Compound; Space group; System; Functional; Remark; Result
bond cleavage in HCOOH* to yield HCOO* and H* on Mo(110) with an acetylacetonate adlayer of 2.3 ligands nm⁻²; -; 1.75 nm² cell, acac: acetylacetonate; r2SCAN+rVV10//rev-vdW-DF2; "the same calculation in rev-vdW-DF2 missed its lab check on clean surfaces' barriers; the layer has a lower arrangement that the search missed; the clean surface's cell may differ in width"; energy of the transition state less that on the clean surface, both relative to the gas 0.06 eV
non-crystalline Ga-Zn oxide of metal composition Ga:Zn = 1:5; -; "Ga atom (neighbours O at 1.81, 1.86, 1.91, 2.07 and 2.15 Å; nearest metal Ga at 2.79 Å; 2.67 Å from the defect) at interstitial H (charge +1; as a hydroxyl; nearest metals Zn at 2.5 Å, Zn at 2.5 Å, Ga at 2.7 Å, Zn at 2.9 Å and Zn at 3.3 Å)"; LAK ΔSCF on r2SCAN geometries; "not checked against measurements; a learned potential made the glass; without the cell's charged background, about 0.2 eV higher per unit of positive charge"; core-level Ga 2p binding-energy shift (relative to its element's mean in the defect-free film) 0.63 eV
zinc-blende GaP; F-43m; Ru on Ga's site, in its lowest form at each charge; HSE06; not checked against measurements; "lowest principal value of the elastic dipole (positive if it expands the crystal) (charge 0) -4.9 eV; middle principal value of the elastic dipole (positive if it expands the crystal) (charge 0) -4.5 eV; highest principal value of the elastic dipole (positive if it expands the crystal) (charge 0) 1.9 eV"
calcium and tantalum co-doped Hf0.5Zr0.5O2, monoclinic P21/c polymorph, 6.25% and 12.5% of cation sites respectively; -; zero pressure, one Hf13Zr13Ta4Ca2O64 SQS; HSE06; not checked against measurements; "shortest edge of the pseudocubic cell 5.137 Å; middle edge of the pseudocubic cell 5.185 Å; longest edge of the pseudocubic cell 5.308 Å"
transition state for hydrogen diffusion into stepped rhodium(211); -; 9.9 at./nm² of adsorbed H (7 per simulation cell), path linking the weakest-bound atom's most stable surface and subsurface (to 2.15 Å depth) sites, others as surface spectators; rev-vdW-DF2; the saddle leads to a state with another adatom moved; "largest displacement of a host atom (in the cell, from all its H atoms together) 0.20 Å; strain energy of the host lattice (in the cell, from all its H atoms together) 0.37 eV"
C-doped AlSb (F-43m, 5.4×10²⁰ cm⁻³, 3.12% of Sb sites substituted); -; ordered doping with neutral centers, lattice parameters constrained to undoped r2SCAN+rVV10 values, excluding spin-orbit coupling; r2SCAN; not checked against measurements; "shift on doping of the lowest level into which the conduction band edge splits -0.036 eV; spectral weight of the lowest level into which the conduction band edge splits 57 %; shift on doping of the second-lowest level into which the conduction band edge splits 0.078 eV; spectral weight of the second-lowest level into which the conduction band edge splits 34 %"
HfZrO4; Pc; vacancy of O next to a vacancy of Zr, on the O site with 1 Hf + 2 Zr neighbours at a mean 2.11 Å, net spin 0 μB at charge -2 and 1 μB at charge -3; DD-r2SCAN; such values missed their lab check; "relaxation energy (charge -2, from the geometry of charge -3) 1.23 eV; Huang Rhys factor (charge -2, from the geometry of charge -3) 36; effective phonon energy (charge -2, along the -2/-3 configuration coordinate) 29 meV; relaxation energy (charge -3, from the geometry of charge -2) 1.12 eV; Huang Rhys factor (charge -3, from the geometry of charge -2) 33; effective phonon energy (charge -3, along the -2/-3 configuration coordinate) 29 meV"
baddeleyite-type hafnium oxide; -; Mg-for-Hf substitution paired with a Si-for-Hf substitution (Mg(Hf)–Si(Hf)), charge -1, spin 1/2, about C1 symmetry, nucleus: Mg with 6 O at 2.06 to 2.30 Å, part of the defect, 3.1 Å from the atom with the most spin; PBEsol on HSE06 geometries; this charge is never the stable one; "quadrupole coupling eQVzz/h of ²⁵Mg 8.25 MHz; net spin on the atom (in its Voronoi cell) 0.002 electrons"
HfO2/SiO2/(001) Si heterostructure; -; "added Al atom (bonded to 1 O at 1.70 Å and 2 Si at 2.38 Å; 0.7 Å into the Si from the Si/SiO2 interface at the channel's upper face) at a Si dangling bond (backed by two Si and one O) with Al in place of the Si (charge 0; 0.7 Å into the Si from the Si/SiO2 interface at the channel's upper face) in a stack"; HSE06 ΔSCF; "atoms' shifts narrowly missed their lab check; one small model of the interface"; core-level Al 2p binding energy (from the valence band maximum of Si, calibrated to one measured line) 73.23 eV
non-crystalline In-Zn oxide of metal composition In:Zn = 1:1; -; "Zn atom (bonded to 5 O; to 4 O without the defect; 3.86 Å from the defect) at an O vacancy (charge +2; the missing O was bonded to 4 In; nearest metals In at 2.3 Å, In at 2.5 Å, In at 2.7 Å, In at 2.8 Å and Zn at 3.1 Å)"; LAK on r2SCAN geometries; "such values missed their lab check; a learned potential made the glass; includes a lasting rearrangement of the glass"; quadrupole coupling C_Q of ⁶⁷Zn -21.3 MHz
bare InAs(110); -; "etch step *AsH2 + *AsH → *As + AsH3(g) (AsH3 forming from AsH2 and a neighbouring AsH; once the site has reacted with 3 HBr), 1.57 nm² cell"; RPBE//r2SCAN+rVV10; "not checked against measurements; a better way to the gas may need less; includes a rearrangement after desorption"; desorption energy of the gaseous product -0.72 eV
gas-phase oxidative addition NbCp(CO)3 + CH3OH → NbH(CH3O)Cp(CO)3; -; -; ωB97X-D3(BJ); -; "activation entropy at 298 K and 1 bar (from separated reactants, singlet path) -169.8 J/(mol K); zero-point contribution to the activation enthalpy (from separated reactants, singlet path) -9.0 kJ/mol"
(0001) face of beta-Si3N4 carrying 6.0 NH2 sites and 6.0 NH sites per nm²; -; band of the antisymmetric N-C stretch of CH3 bonded to N (2 modes per cell) at the reacting site before the step N-Hf(NH2)(NMe2)2* + NH3 → N-Hf(NH2)2(NMe2)* + HNMe2 (earlier: Hf(NMe2)4 binds at N-H and loses NMe2 as HNMe2, then NH3 replaces the grafted group's NMe2 with NH2, releasing HNMe2), cell covering 1.5 square nanometres; rev-vdW-DF2; -; mean length of the stretching bonds 1.451 Å
4H-silicon carbide; -; Ti-for-Si substitution paired with an O interstitial defect (Ti(Si)–O(i)), 4H polytype, charge +1, spin 1/2, on the quasi-cubic site of Si, about Cs symmetry, nucleus: Si with 4 C at 1.87 to 1.91 Å, 4.75 Å from the atom with the most spin; r2SCAN on HSE06 geometries; the isotropic part lacks core polarization; "isotropic ²⁹Si hyperfine coupling a -18.1 MHz; axial ²⁹Si hyperfine coupling b (A∥ = a + 2b) -3.35 MHz"
cubic Sc2O3; Ia-3; N on O's site next to Zr on Sc's site, charge -2, on the Sc site with 6 O at 2.08 to 2.16 Å; r2SCAN; -; "Bader charge of O (one atom 2.8 Å from the defect's centre) -1.39 e; Bader charge of O (one atom 3.2 Å from the defect's centre) -1.39 e; Bader charge of O (one atom 3.3 Å from the defect's centre) -1.38 e; Bader charge of O (mean over 2 atoms 3.4 Å from the defect's centre) -1.38 e; Bader charge of Sc (one atom 3.5 Å from the defect's centre) 2.06 e; Bader charge of Sc (mean over 2 atoms 3.6 Å from the defect's centre) 1.91 e"
Co substituting for Si at the coincidence interface of C54 TiSi2(001) with two sheets of graphene; -; one solute atom per 0.59 nm², matched at 1:4 surface cells, rotated by 0.1°, graphene strained by -2.8% and -3.4%, with a the shortest axis and c the longest; RPBE+D4; "the same calculation in r2SCAN missed its lab check; an idealized interface, with no sites tried inside the graphene; the fracture surfaces are metastable"; Rice-Wang change in the work of separation per solute atom (negative if embrittling) (solute on the TiSi2 fracture surface) 0.15 eV
clean Ru(0001); -; ordered monolayer of the carboxylic acid C7H5F9O2 (R-COOH → RCOO* + ½ H2, R = 1H,1H,2H,2H-perfluorohexyl), areal density 2.65 nm⁻², 1-molecule supercell; r2SCAN+rVV10 on rev-vdW-DF2 geometries; not checked against measurements; "reaction energy per molecule (from the uncoated surface and the gas, negative if favourable) -1.95 eV; work function of the uncoated surface 5.18 eV"
gaseous GaBr3(CO); -; name: tribromo(carbonyl)gallium; binary-encounter-Bethe (BEB) theory on G0W0 levels//ωB97X-D3(BJ); not checked against measurements; electron energy at the peak of the ionization cross section 68 eV
non-crystalline In-Zn oxide of metal composition In:Zn = 2:1; -; "O atom (bonded to 4 In; 3.90 Å from the defect) at an O vacancy holding one H (charge +1; as H on metal; the missing O was bonded to 3 In; nearest metals In at 2.1 Å, In at 2.2 Å, In at 2.5 Å, Zn at 3.1 Å and Zn at 3.1 Å)"; r2SCAN; "not checked against measurements; a learned potential made the glass; without the cell's charged background, about 0.2 eV higher per unit of positive charge; with the core hole its sign may differ"; "initial-state O 1s binding-energy shift (relative to its element's mean in the defect-free film) 0.33 eV; initial-state O 1s binding-energy shift (relative to the same atom without the defect) 0.02 eV"
amorphous In-Ga-Zn oxide (In:Ga:Zn = 2:3:1); -; "Ga atom (bonded to 4 O; to 5 O without the defect; 3.93 Å from the defect) at interstitial H (charge -1; as a hydroxyl; nearest metals In at 2.6 Å, In at 2.7 Å, In at 2.7 Å, In at 2.8 Å and In at 2.9 Å)"; r2SCAN; "not checked against measurements; a learned potential made the glass; it may ionize in a larger cell; metals trap two of the electrons, and in HSE06 such forms are almost never as stable as charge +1; includes a lasting rearrangement of the glass; without the cell's charged background, about 0.2 eV higher per unit of positive charge; with the core hole its sign may differ"; "initial-state Ga 1s binding-energy shift (relative to its element's mean in the defect-free film) 0.01 eV; initial-state Ga 1s binding-energy shift (relative to the same atom without the defect) 0.05 eV"
zinc oxide; -; Fe-for-Zn substitution (Fe(Zn)), spin state with total moment 5 μB for defect charge +1 and 4 μB for defect charge 0; HSE06; "from an extrapolated curve; such barriers missed their lab check, and real ones can be far lower"; "Marcus capture barrier (electron capture at charge +1) 0.21 eV; Marcus capture barrier (hole capture at charge 0) 0.67 eV"
(111) facet of MgO, hydroxylated to 13.1 bridging OH per nm²; -; "surface O atom (bonded to H and 3 Mg, and to Ti of the adsorbate; 0.2 Å above the adsorbate-free surface's top heavy atom; one of 2 alike) beside the adsorbed product of the step O-H* + TiCl4 → O-TiCl3* + HCl, surface coverage 1.09 nm⁻²"; PBEsol ΔSCF on r2SCAN+rVV10 geometries; "its lab check passed, but had no case like this; the product may have lower forms"; "core-level O 1s binding energy (from the vacuum level of the adsorbate-free surface, calibrated to one measured line) 534.40 eV; core-level O 1s binding-energy shift (relative to the substrate's own line) 2.03 eV"
reaction SiH2I2* → SiHI2* + H* on Si-terminated NiSi2(111) precovered with 5.2 CH2CHCH2 per nm²; -; 1.15 nm² of surface per periodic cell; rev-vdW-DF2; "not checked against measurements; the surface itself rearranges; the layer rearranges into a higher form than its reference, and a lower one may exist; the layer has a lower arrangement that the search missed; the search may have missed a lower arrangement of the layer"; reaction energy (each species adsorbed separately) 0.14 eV
reaction HfH(cyclo[CCHCHCHCH])(Cp)* → Hf(cyclo[CCHCHCHCH])(Cp)* + H* on Hf/N-terminated HfN(100); -; -; rev-vdW-DF2; -; "Hf-H distance in the transition state (breaking bond) 3.48 Å; magnitude of the transition state's imaginary frequency (rigid slab) 373 cm-1; net Bader charge on the adsorbate in the transition state -0.94 e; zero-point correction to the forward barrier -0.09 eV"